Relaxed structures from a DFT study of an ordered monolayer of C6H6O (R-OH → RO* + H*, R = phenyl, H* on a surface anion) on bare MgO(100)

They can include metastable forms, forms that only their symmetry keeps from distorting, and reference structures, such as a clean host or a free molecule. Many lattices were held, and may come from another functional. Learned potentials proposed many of the starting structures, and made any amorphous part.

A slab (12 C, 12 H, 15 Mg and 17 O atoms), relaxed in rev-vdW-DF2 with the first 10 atoms held:
56
Lattice="-5.9328 2.9664 0 -2.9664 -5.9328 0 0 0 30" pbc="T T F"
O -4.468 -4.457 1
Mg -5.951 -2.973 1.04
Mg -2.985 -2.973 1.04
O -7.435 -1.491 1
O -4.468 -1.491 1
O -1.502 -1.491 1
Mg -5.951 -0.007 1.04
Mg -2.985 -0.007 1.04
Mg -0.018 -0.007 1.04
O -4.468 1.476 1
Mg -4.465 -4.476 3.114
O -5.943 -2.991 3.149
Mg -7.449 -1.493 3.141
Mg -4.467 -1.486 3.137
O -5.953 -0.007 3.127
O -3.001 -2.982 3.15
Mg -1.492 -1.464 3.153
O -2.975 0.003 3.165
O -0.021 0.008 3.164
Mg -4.466 1.473 3.153
Mg -6.006 -2.915 5.228
Mg -2.928 -2.907 5.23
O -4.505 -1.52 5.237
O -1.484 -1.476 5.235
Mg -5.96 0 5.214
O -7.449 -1.463 5.255
O -4.44 1.456 5.267
O -4.516 -4.372 5.406
Mg -3.069 -0.077 5.385
Mg -5.859 2.871 5.433
H -4.228 -4.629 6.359
O -3.402 -5.528 7.373
H -5.462 -0.544 7.536
O -2.867 -0.394 7.512
H -1.866 -0.226 7.658
H -4.408 -3.254 8.276
C -5.032 -0.266 8.501
C -3.08 -4.95 8.558
C -3.642 -0.194 8.635
C -3.726 -3.766 8.966
H -7.617 -3.526 9.131
C -8.142 -2.625 9.456
H -6.938 -0.062 9.472
C -5.855 -0.034 9.6
C -3.074 0.051 9.89
H -1.989 0.06 10.013
C -3.594 -3.301 10.276
H -4.147 -2.413 10.585
C -8.012 -2.15 10.761
C -5.297 0.237 10.851
C -3.908 0.267 10.989
C -2.786 -3.987 11.187
H -7.351 -2.678 11.453
H -5.947 0.424 11.709
H -3.454 0.462 11.965
H -2.695 -3.632 12.216

A slab (12 C, 12 H, 15 Mg and 17 O atoms), relaxed in rev-vdW-DF2 with the first 10 atoms held:
56
Lattice="-8.8991 5.9328 0 -2.9664 -2.9664 0 0 0 30" pbc="T T F"
O -4.468 -1.491 1
O -1.502 -1.491 1
Mg -5.951 -0.007 1.04
Mg -2.985 -0.007 1.04
Mg -0.018 -0.007 1.04
O -7.435 1.476 1
O -4.468 1.476 1
Mg -8.917 2.96 1.04
Mg -5.951 2.96 1.04
O -7.435 4.442 1
Mg -4.462 -1.486 3.083
Mg -1.496 -1.496 3.144
O -0.044 0.019 3.138
O -5.941 2.944 3.142
O -8.919 2.955 3.124
Mg -7.427 4.431 3.146
O -5.93 -0.029 3.179
O -2.99 0.008 3.192
Mg -7.456 1.493 3.15
Mg -4.464 1.472 3.174
O -1.515 -1.481 5.17
O -7.429 4.423 5.237
Mg -8.844 5.843 5.205
Mg -6.021 0.06 5.26
O -7.45 1.479 5.289
O -4.474 1.474 5.297
Mg -5.976 2.975 5.26
Mg -2.949 -0.007 5.442
Mg -8.94 2.967 5.396
O -4.494 -1.499 5.514
H -4.193 -1.372 6.483
O -2.958 -0.661 7.403
O -9.477 3.443 7.478
H -10.224 4.107 7.533
H -7.454 1.853 7.74
H -3.389 1.934 7.889
C -3.15 -0.093 8.617
C -7.558 2.563 8.567
C -8.625 3.463 8.571
C -3.332 1.295 8.778
H -5.814 1.884 9.62
C -6.658 2.573 9.63
C -8.8 4.354 9.627
H -9.659 5.027 9.63
H -3.006 -1.966 9.658
C -3.128 -0.889 9.778
C -3.45 1.855 10.051
H -6.542 -0.032 10.151
C -6.813 3.466 10.693
C -7.89 4.352 10.687
C -3.253 -0.325 11.044
C -3.411 1.055 11.193
H -6.09 3.474 11.511
H -8.026 5.062 11.507
H -3.236 -0.977 11.923
H -3.497 1.505 12.184

A slab (12 C, 12 H, 15 Mg and 17 O atoms), relaxed in rev-vdW-DF2 with the first 10 atoms held:
56
Lattice="-5.9328 2.9664 0 -2.9664 -5.9328 0 0 0 30" pbc="T T F"
O -4.468 -4.457 1
Mg -5.951 -2.973 1.04
Mg -2.985 -2.973 1.04
O -7.435 -1.491 1
O -4.468 -1.491 1
O -1.502 -1.491 1
Mg -5.951 -0.007 1.04
Mg -2.985 -0.007 1.04
Mg -0.018 -0.007 1.04
O -4.468 1.476 1
Mg -4.456 -4.446 3.143
Mg -4.464 -1.49 3.086
O -3.007 -0.014 3.149
O -0.016 -0.005 3.128
Mg -4.484 1.466 3.147
O -5.932 -2.959 3.154
O -3 -2.957 3.167
Mg -7.429 -1.476 3.16
Mg -1.504 -1.505 3.158
O -5.933 -0.029 3.172
O -4.477 -4.433 5.248
Mg -6.007 -3.011 5.235
O -1.528 -1.446 5.214
Mg -2.927 0.046 5.235
Mg -0.026 -0.011 5.224
O -7.419 -1.533 5.25
O -4.465 1.465 5.262
Mg -2.917 -3.066 5.404
Mg -6.008 0.067 5.436
O -4.507 -1.447 5.509
H -4.211 -1.659 6.455
O -3.077 -2.577 7.393
O -6.385 0.133 7.513
H -1.469 -2.712 7.567
H -4.292 1.671 7.677
H -3.401 -5.169 7.91
C -3.427 -3.116 8.591
C -5.751 0.474 8.702
C -4.63 1.304 8.65
C -3.517 -4.508 8.775
H -3.516 -1.196 9.573
C -3.592 -2.278 9.71
H -6.087 -3.598 9.789
C -3.983 1.668 9.831
H -7.079 -0.691 9.949
C -6.219 -0.018 9.923
C -3.705 -5.049 10.047
H -0.791 -0.201 10.168
C -3.778 -2.826 10.979
C -5.567 0.357 11.099
C -4.45 1.197 11.059
C -3.819 -4.212 11.16
H -3.878 -2.155 11.837
H -3.942 1.488 11.982
H -5.937 -0.023 12.054
H -3.953 -4.64 12.156

A slab (12 C, 12 H, 18 Mg and 20 O atoms), relaxed in rev-vdW-DF2 with the first 12 atoms held:
62
Lattice="2.9664 8.8991 0 -5.9328 0 0 0 0 30" pbc="T T F"
O -4.468 1.476 1
O -1.502 1.476 1
Mg -2.985 2.96 1.04
Mg -0.018 2.96 1.04
O -1.502 4.442 1
O 1.464 4.442 1
Mg -2.985 5.926 1.04
Mg -0.018 5.926 1.04
O -1.502 7.408 1
O 1.465 7.408 1
Mg -0.018 8.892 1.04
Mg 2.948 8.892 1.04
O -0.031 0.006 3.15
Mg -1.516 1.475 3.095
Mg 1.467 4.448 3.132
O -2.982 5.932 3.127
O -0.022 5.929 3.131
Mg -1.489 7.404 3.132
O -2.974 0.003 3.172
Mg -4.451 1.478 3.173
O -2.969 2.948 3.171
O -0.034 2.941 3.162
Mg -1.502 4.441 3.154
Mg 1.452 7.412 3.152
O 1.459 4.486 5.214
Mg -2.987 5.927 5.227
Mg -2.927 8.841 5.203
O -4.478 1.465 5.251
Mg 0.038 3.029 5.275
O -1.491 4.449 5.264
Mg -0.017 5.921 5.256
O -1.517 7.372 5.276
O 1.477 7.423 5.259
O -1.425 1.524 5.44
Mg -3.035 3.053 5.36
Mg -0.092 8.8 5.435
H -1.649 1.268 6.392
O -2.682 0.435 7.436
O -3.282 2.89 7.493
H -3.207 1.859 7.601
H 2.606 8.019 7.594
C -4.405 3.392 8.111
H -3.639 5.407 8.081
H -5.384 1.474 8.319
C 1.45 4.767 8.352
C 0.476 2.55 8.494
C 2.112 8.214 8.551
C 0.857 8.855 8.565
C 0.32 5.298 8.974
C -0.639 3.09 9.144
H 0.273 6.371 9.171
C -0.727 4.462 9.375
H -1.439 2.424 9.47
H -2.24 7.305 9.694
C -3.22 7.788 9.736
C -2.749 0.134 9.81
H -3.725 0.625 9.838
H -1.606 4.876 9.875
C 2.076 7.976 10.964
C 0.822 8.596 10.989
H -3.385 7.639 11.889
H 0.307 8.749 11.94

A slab (12 C, 12 H, 18 Mg and 20 O atoms), relaxed in rev-vdW-DF2 with the first 12 atoms held:
62
Lattice="5.9328 0 0 0 8.8991 0 0 0 30" pbc="T T F"
O 1.464 1.476 1
O 4.431 1.476 1
Mg 2.948 2.96 1.04
Mg 5.915 2.96 1.04
O 1.464 4.442 1
O 4.431 4.442 1
Mg 2.948 5.926 1.04
Mg 5.915 5.926 1.04
O 1.464 7.408 1
O 4.431 7.408 1
Mg 2.948 8.892 1.04
Mg 5.915 8.892 1.04
Mg 4.439 1.485 3.064
O 2.944 5.929 3.128
O 5.916 5.93 3.138
Mg 1.463 7.389 3.145
O 2.965 0.018 3.168
O 5.898 0.014 3.166
Mg 1.458 1.48 3.166
O 2.959 2.93 3.152
O 5.903 2.934 3.174
Mg 4.442 4.448 3.16
Mg 1.452 4.455 3.151
Mg 4.431 7.393 3.154
Mg 2.901 3.021 5.223
O 4.401 4.414 5.207
O 1.486 4.461 5.248
O 4.425 7.426 5.241
O 1.468 1.46 5.287
Mg 2.955 5.921 5.274
O 1.466 7.398 5.267
Mg 0.023 8.822 5.251
Mg 2.9 8.821 5.277
Mg 0.058 3.042 5.414
Mg 5.911 5.923 5.356
O 4.383 1.418 5.55
H 4.585 1.723 6.489
O 5.448 2.954 7.418
H 5.426 4.559 7.445
O 5.65 5.564 7.46
H 3.184 4.698 8.031
H 1.92 1.966 8.064
C 4.655 6.286 8.077
C 3.391 5.734 8.314
H 5.932 8.018 8.254
C 4.932 7.61 8.437
C 5.926 2.738 8.67
C 1.287 2.242 8.916
C 2.418 6.5 8.962
C 3.944 8.372 9.058
H 1.445 6.052 9.168
C 2.686 7.818 9.331
H 4.178 0.5 9.351
H 4.116 3.459 9.598
C 5.118 3.067 9.778
H 1.924 8.41 9.84
C 1.745 2.095 10.229
H 2.753 1.718 10.409
C 5.583 2.913 11.081
C 0.938 2.425 11.318
H 4.932 3.183 11.918
H 1.309 2.304 12.337

A slab (12 C, 12 H, 18 Mg and 20 O atoms), relaxed in rev-vdW-DF2 with the first 12 atoms held:
62
Lattice="2.9664 8.8991 0 -5.9328 0 0 0 0 30" pbc="T T F"
O -4.468 1.476 1
O -1.502 1.476 1
Mg -2.985 2.96 1.04
Mg -0.018 2.96 1.04
O -1.502 4.442 1
O 1.464 4.442 1
Mg -2.985 5.926 1.04
Mg -0.018 5.926 1.04
O -1.502 7.408 1
O 1.465 7.408 1
Mg -0.018 8.892 1.04
Mg 2.948 8.892 1.04
Mg -4.454 1.472 3.097
Mg 1.468 4.441 3.149
Mg -1.503 4.454 3.133
O -2.985 5.934 3.13
O -0.018 5.931 3.13
Mg 1.452 7.404 3.135
O -2.996 0.003 3.174
O -0.008 0.004 3.152
Mg -1.517 1.474 3.171
O -2.994 2.946 3.17
O -0.006 2.94 3.156
Mg -1.491 7.412 3.157
O 1.459 4.436 5.227
O -1.486 4.492 5.233
Mg -2.987 5.923 5.248
Mg 2.888 8.833 5.208
O -1.491 1.471 5.262
Mg -2.915 3.046 5.337
Mg -0.071 3.033 5.263
Mg -0.013 5.922 5.254
O -1.515 7.423 5.277
O 1.476 7.374 5.275
O -4.551 1.512 5.424
Mg 0.054 8.801 5.449
H -4.357 1.258 6.38
O -3.314 0.466 7.447
O -2.819 2.934 7.486
H -2.956 1.901 7.6
H -2.605 5.471 7.871
C -3.801 3.693 8.084
C -3.583 5.074 8.163
H -2.604 8.159 8.161
H -5.17 2.061 8.508
C 0.919 3.143 8.521
C 1.328 5.906 8.618
H 1.474 6.987 8.649
C -3.625 0.033 8.693
C -0.085 3.988 9.002
C 0.105 5.371 9.036
C -1.899 8.337 8.982
H -1.03 3.556 9.339
H -0.679 6.03 9.407
H -1.755 0.72 9.526
C -2.719 0.252 9.749
C -2.224 7.979 10.293
H -3.191 7.516 10.502
C -0.082 8.786 11.053
C -1.319 8.199 11.334
H -2.331 0.068 11.857
H -1.577 7.914 12.356

A slab (12 C, 12 H, 21 Mg and 23 O atoms), relaxed in rev-vdW-DF2 with the first 14 atoms held:
68
Lattice="-8.8991 2.9664 0 -2.9664 -5.9328 0 0 0 30" pbc="T T F"
O -4.468 -4.457 1
Mg -8.917 -2.973 1.04
Mg -5.951 -2.973 1.04
Mg -2.985 -2.973 1.04
O -10.401 -1.491 1
O -7.435 -1.491 1
O -4.468 -1.491 1
O -1.502 -1.491 1
Mg -8.917 -0.007 1.04
Mg -5.951 -0.007 1.04
Mg -2.985 -0.007 1.04
Mg -0.018 -0.007 1.04
O -7.435 1.476 1
O -4.468 1.476 1
O -2.988 -2.967 3.134
Mg -10.407 -1.487 3.138
Mg -1.487 -1.492 3.134
O -8.918 -0.014 3.13
O -0.024 0.002 3.138
Mg -7.437 1.474 3.145
Mg -4.468 1.477 3.079
Mg -4.469 -4.446 3.161
O -8.901 -2.991 3.154
O -5.97 -2.993 3.183
Mg -7.431 -1.499 3.162
Mg -4.476 -1.496 3.161
O -5.929 0.002 3.169
O -2.997 0.014 3.157
Mg -2.975 -2.979 5.238
Mg -2.906 -0.066 5.226
O -7.419 1.489 5.201
O -4.473 -4.462 5.3
Mg -8.991 -2.908 5.255
O -10.418 -1.467 5.266
O -7.473 -1.513 5.254
O -4.424 -1.462 5.251
O -1.486 -1.5 5.259
Mg -6.032 -0.076 5.314
Mg -8.918 0.014 5.265
Mg -0.009 -0.009 5.295
Mg -5.883 -2.916 5.44
O -7.395 -4.435 5.509
H -4.647 1.221 6.447
O -5.723 0.108 7.432
O -6.011 -2.465 7.591
H -5.876 -1.429 7.568
C -6.73 0.865 7.914
H -8.506 -3.256 8.041
C -9.515 -3.681 8.111
H -8.143 -0.769 8.056
C -8.016 0.316 8.131
C -10.613 -2.856 8.362
C -9.101 1.155 8.379
H -1.2 -2.245 8.502
H -10.464 -1.779 8.478
C -8.936 2.545 8.451
H -0.891 0.232 8.632
C -5.372 -2.99 8.697
H -3.798 -1.513 8.697
H -6.832 -4.569 8.932
C -4.208 -2.394 9.2
C -5.922 -4.111 9.329
C -3.607 -2.917 10.347
C -5.316 -4.616 10.481
H -2.698 -2.452 10.738
C -4.16 -4.024 10.996
H -2.791 0.45 10.979
H -3.687 -4.427 11.893

A slab (12 C, 12 H, 21 Mg and 23 O atoms), relaxed in rev-vdW-DF2 with the first 14 atoms held:
68
Lattice="-8.8991 2.9664 0 -2.9664 -5.9328 0 0 0 30" pbc="T T F"
O -4.468 -4.457 1
Mg -8.917 -2.973 1.04
Mg -5.951 -2.973 1.04
Mg -2.985 -2.973 1.04
O -10.401 -1.491 1
O -7.435 -1.491 1
O -4.468 -1.491 1
O -1.502 -1.491 1
Mg -8.917 -0.007 1.04
Mg -5.951 -0.007 1.04
Mg -2.985 -0.007 1.04
Mg -0.018 -0.007 1.04
O -7.435 1.476 1
O -4.468 1.476 1
O -8.914 -2.979 3.125
Mg -10.392 -1.496 3.129
Mg -4.484 -1.494 3.089
Mg -1.492 -1.487 3.146
O -8.924 -0.007 3.134
O -0.025 0.005 3.133
Mg -7.437 1.47 3.138
Mg -4.47 -4.445 3.157
O -5.932 -2.968 3.176
O -2.998 -2.952 3.16
Mg -7.422 -1.49 3.162
O -5.931 -0.024 3.168
O -3 -0.024 3.171
Mg -4.47 1.473 3.161
Mg -8.928 -2.96 5.209
Mg -2.906 -3.034 5.237
O -7.441 -1.488 5.232
O -7.454 1.505 5.223
O -4.439 -4.439 5.279
O -10.387 -1.503 5.265
O -1.505 -1.491 5.272
Mg -8.913 -0.007 5.273
Mg -2.911 0.046 5.264
O -4.488 1.449 5.271
Mg -8.905 2.947 5.261
Mg -6.052 -3.041 5.416
Mg -6.025 0.073 5.361
O -4.376 -1.451 5.488
H -4.58 -1.713 6.437
O -5.715 -2.552 7.402
H -6.13 -1.136 7.629
O -6.226 -0.093 7.572
H -8.386 -1.591 7.97
C -7.441 0.344 8.046
H -4.33 1.359 8.004
C -8.529 -0.528 8.18
H -9.687 -3.571 8.279
C -7.59 1.704 8.354
C -5.621 -3.308 8.522
C -9.77 -0.03 8.599
H -10.616 -0.714 8.705
C -6.532 -4.355 8.754
C -8.831 2.189 8.764
C -1.029 -1.64 8.879
H -3.023 -5.653 9.012
H -1.99 -1.24 9.205
H -3.942 -2.215 9.312
C -4.643 -3.033 9.495
C -3.515 0.853 9.946
H -4.254 0.065 10.121
C -4.591 -3.774 10.676
C -5.512 -4.799 10.913
H -3.827 -3.542 11.423
H -2.51 0.564 11.843

A slab (12 C, 12 H, 21 Mg and 23 O atoms), relaxed in rev-vdW-DF2 with the first 14 atoms held:
68
Lattice="-8.8991 2.9664 0 -2.9664 -5.9328 0 0 0 30" pbc="T T F"
O -4.468 -4.457 1
Mg -8.917 -2.973 1.04
Mg -5.951 -2.973 1.04
Mg -2.985 -2.973 1.04
O -10.401 -1.491 1
O -7.435 -1.491 1
O -4.468 -1.491 1
O -1.502 -1.491 1
Mg -8.917 -0.007 1.04
Mg -5.951 -0.007 1.04
Mg -2.985 -0.007 1.04
Mg -0.018 -0.007 1.04
O -7.435 1.476 1
O -4.468 1.476 1
Mg -4.47 -4.445 3.139
O -5.956 -2.969 3.136
O -2.982 -2.982 3.142
Mg -4.455 -1.502 3.139
Mg -1.514 -1.499 3.147
O -2.983 -0.006 3.131
Mg -7.423 1.485 3.1
O -8.908 2.943 3.149
O -8.928 -2.979 3.173
Mg -10.403 -1.494 3.159
Mg -7.437 -1.494 3.152
O -8.9 0.005 3.162
O -5.967 0.007 3.153
Mg -4.474 1.484 3.151
Mg -3.05 -5.885 5.215
Mg -5.938 -2.984 5.242
O -4.463 -1.502 5.239
Mg -5.886 -0.062 5.243
Mg -2.997 -0.01 5.235
O -4.494 -4.459 5.283
O -10.419 -1.514 5.256
O -7.403 -1.457 5.291
O -1.485 -1.472 5.261
Mg -8.991 -0.054 5.251
O -4.472 1.466 5.25
Mg -2.985 -2.961 5.369
Mg -8.815 -2.9 5.416
O -7.506 1.403 5.418
H -7.241 1.698 6.377
O -9.348 -3.396 7.336
O -2.886 -2.903 7.57
H -2.498 -0.342 7.699
H -2.871 -3.785 8.017
C -3.725 -2.026 8.243
C -3.436 -0.661 8.169
C -9.865 -2.655 8.306
H -8.211 -1.271 8.347
H -8.72 2.11 8.51
H -4.157 1.332 8.597
C -4.335 0.26 8.711
C -9.166 -1.53 8.812
C -11.126 -2.957 8.884
C -4.856 -2.48 8.92
H -5.053 -3.553 8.988
C -5.484 -0.181 9.375
C -5.723 -1.552 9.501
H -6.184 0.546 9.791
C -9.67 -0.792 9.88
C -2.722 -5.171 9.957
H -6.607 -1.908 10.036
H -9.103 0.067 10.254
H -3.687 -5.44 10.396
C -10.897 -1.123 10.47
H -2.391 -3.506 11.303
